Calculations on SmPO4 [P6222] with r²SCAN+rVV10 yield a volumetric mass density of 4.57 g/cm³ and a formation energy with respect to competing phases of 56 meV/atom.
With r²SCAN+rVV10, we obtain for Ta2VSe6 [P-31m] a volumetric mass density of 7.36 g/cm³, a formation energy with respect to competing phases of -11 meV/atom, a cohesive energy per atom of 5.14 eV per atom and a D(EF) of 0.10 per eV per atom.